GGA-PBEsol gives the band of the O-H stretch of weakly hydrogen-bonded OH bonded to Si (the lower in wavenumber of 2 such; 2 modes per cell) at the reacting site before the step O-H* + HfCp2Me2 → O-Hf(C5H5)2Me* + CH4 on (101) surface of α-cristobalite SiO2 with 4.9 Q³ silanols/nm² (in-plane cell area of 1.6 nm²) an average interatomic distance in the bonds that stretch of 0.985 angstrom.